First-principles data

CsK2Au3C6 in C2/m was studied in vdW-DF (remark: doubtful: it includes the strain energy of another functional's geometry), where its ΔE_f equals 0.0 eV/atom.

Within EAM (force field), Pd5Au in P4/mmm (remark: without LO-TO splitting) is found to have a highest-frequency Γ mode without LO–TO splitting of 204 cm-1.

Within BEEF-vdW, Y2MoCo2 in Immm is found to have an atomic volume of 19 Å³/atom.

CaCd in Fd-3m was studied in LDA, where its ΔE_f equals -0.4 eV/atom.

Within HSE12s, CdI2-type SiS2 in P-3m1 (remark: doubtful: it includes the strain energy of another functional's geometry) is found to have an energy relative to the P6322 phase of -167.8 meV per atom.

MgCu2F12 in P-4m2 was studied in r²SCAN+D3(BJ) (remark: doubtful), where its electron band mass equals 0.75 m_0.

Ag2CuSnTe4 in C2 was studied in PET-OMat-S (machine-learned potential), where its atomic volume equals 32 Å³/atom.

HfTiSi2O8 in I-4m2 was studied in HSE, where its calculated direct band gap equals 4.402 eV.

MoSn3S6Se2 in Pm was studied in rev-vdW-DF2, where its mean bond length between the Mo site and its 6 nearest neighbours equals 2.488 angstrom.

Within r²SCAN+rVV10, CoNiCuAl in P4mm is found to have a calculated band-gap energy of 0.0 eV.

BeCdHgSe3 in P3m1 was studied in SCAN, where its calculated direct band gap equals 0.610 eV.

Within SevenNet-0 (machine-learned potential), Sr4TeSe3 in P4/mmm is found to have an isotropic shear modulus μ (Hill approximation) of 19.85 GPa, a Young's modulus E in the Hill approximation of 50.51 GPa, a c11 of 57.42 GPa, a c12 of 32.05 GPa, a c13 of 18.72 GPa and a c33 of 79.08 GPa.

Pb3H4Br2 in P-3m1 was studied in HSE (remark: doubtful: two programs disagree under PBEsol), where its ν_H equals 0.268.

C8H2Cl4O4 in C2/m (at 6 GPa) was studied in LDA, where its m_h* (harmonic average over directions) equals 2.761 m_0.

Within WC, FeMnPt4Ni4 in P4mm (remark: not the ground state) is found to have a total magnetic moment per atom of 1.1 Bohr magnetons per atom.

Within r²SCAN+rVV10, MnIrPt6 in I4/mmm (+1.2% biaxial strain parallel to (001)) is found to have a total magnetic moment per atom of 0.0 Bohr magnetons per atom.

Sr3Pd3Ga2Sn in Amm2 was studied in r²SCAN+SOC, where its DOS near E_F (about ±0.4 eV) equals 0.439 states/eV per atom.

MgSnSSe in P2/m (at 9 GPa) was studied in GGA-PBEsol, where its DOS near E_F (about ±0.2 eV) equals 0.081 states/eV per atom.

Within AM05, Ca5MgTe5S in Cm is found to have a calculated band-gap energy of 1.8 eV.

VGaGe in P3112 was studied in PET-OMat-S (machine-learned potential), where its ΔE_f equals -0.1 eV/atom.

Within r²SCAN-L, Mo2Co5Rh in Amm2 is found to have a total magnetic moment per atom of 0.3 Bohr magnetons per atom.

MgLaNi2Sb2 in P-3m1 was studied in PET-OMat-S (machine-learned potential), where its ΔE_f equals -0.6 eV/atom.

Within BLYP, TiNi6Pb in P4/mmm (with the lattice vectors of TiNi6Ge) is found to have a DOS near E_F (about ±0.2 eV) of 0.361 states/eV per atom.

Within r²SCAN+rVV10, ordered IrI2.5Br0.5 in Cm is found to have an atomic volume of 32 Å³/atom.

Ti2NbGe2 in P4/mbm was studied in r²SCAN, where its ΔE_f equals -0.7 eV/atom.

Cr4Sn in I4/m was studied in PET-OMat-S (machine-learned potential), where its compression modulus equals 201 GPa.

ilmenite-type calcium stannate was studied in HSE, where its electron band mass equals 0.38 m_0.

Within GFN1-xTB (tight binding), ordered Si0.125Ge0.875 in P-4m2 is found to have a compression modulus of 70 GPa.

VF3 (vanadium(III) fluoride) in Pm-3m (↑↓↑↓ spin order) was studied in HSE (remark: doubtful: the cells may be in different spin or electronic states, so their differences needn't come from the stated change), where its energy relative to the ferromagnetically initialized solution equals -102.2 meV per V atom.

Within mBEEF, HfInTe2 in R-3m is found to have an atomic volume of 33 Å³/atom.

Within r²SCAN+D3(BJ), La4H11F in Cm is found to have an atomic volume of 12 Å³/atom.

Within GGA-PBEsol, A15 Mo3Al in Pm-3n (-1% [111] uniaxial strain) is found to have an atomic volume of 15 Å³/atom.